{"formula": "gaseous La(NHMe)3", "case": "name: tris(methylamido)lanthanum", "xc": "ωB97M-V//ωB97X-D3(BJ)", "La 6s character of the excess-electron orbital in the relaxed anion [%]": 41, "La 5d character of the excess-electron orbital in the relaxed anion [%]": 16, "excess-electron MO fraction outside the free atoms' occupied AO shells (optimized anion) [%]": 40, "root-mean-square radius of the excess electron's orbital at the optimized anion geometry [Å]": 3.8}